detailed balance with unit sticking on r2SCAN+rVV10//rev-vdW-DF2 run on Ni(iPr-amd)2 adsorbed on Al-terminated NiAl(100), iPr-amd: N,N'-diisopropylacetamidinate (remark: the same calculation in rev-vdW-DF2 missed its lab check on binding energies; an adsorbed state has a lower form, perhaps behind a barrier; some starts fell apart, so it may be short-lived) finished: log10 of the thermal desorption rate constant k_des in s⁻¹ at 200 °C = 8.2, log10 of the thermal desorption rate constant k_des in s⁻¹ at 300 °C = 10.1, log10 of the thermal desorption rate constant k_des in s⁻¹ at 400 °C = 11.4
detailed balance with unit sticking on RPBE//rev-vdW-DF2 run on AlCl3 adsorbed on Al/Ru-terminated RuAl(110) (remark: the same calculation in rev-vdW-DF2 missed its lab check on binding energies) finished: log10 of the thermal desorption rate constant k_des in s⁻¹ at 200 °C = 4.2, log10 of the thermal desorption rate constant k_des in s⁻¹ at 300 °C = 6.3, log10 of the thermal desorption rate constant k_des in s⁻¹ at 400 °C = 7.7
detailed balance with unit sticking on optB88-vdW//rev-vdW-DF2 run on CH3CH2CH2N(CH3)CH3 on Al-terminated Ni2Al3(10-11) (remark: the same calculation in rev-vdW-DF2 missed its lab check on binding energies) finished: log10 of the thermal desorption rate constant k_des in s⁻¹ at 200 °C = 5.7, log10 of the thermal desorption rate constant k_des in s⁻¹ at 300 °C = 7.7, log10 of the thermal desorption rate constant k_des in s⁻¹ at 400 °C = 9.1
detailed balance with unit sticking on rev-vdW-DF2 run on CF2C(OH)CHC(CF3)OH on η2-CuAl(001) with mixed Al/Cu termination (cell axes ordered b < c < a) (remark: this method missed its lab check on binding energies) finished: log10 of the thermal desorption rate constant k_des in s⁻¹ at 200 °C = -5.1, log10 of the thermal desorption rate constant k_des in s⁻¹ at 300 °C = -0.7, log10 of the thermal desorption rate constant k_des in s⁻¹ at 400 °C = 2.3
detailed balance with unit sticking on optB88-vdW//rev-vdW-DF2 run on Al(C2H5)3 adsorbate on Al/Cu-terminated θ-phase CuAl2(101) (remark: the same calculation in rev-vdW-DF2 missed its lab check on binding energies; some starts fell apart, so it may be short-lived) finished: log10 of the thermal desorption rate constant k_des in s⁻¹ at 200 °C = 5.5, log10 of the thermal desorption rate constant k_des in s⁻¹ at 300 °C = 7.6, log10 of the thermal desorption rate constant k_des in s⁻¹ at 400 °C = 9.1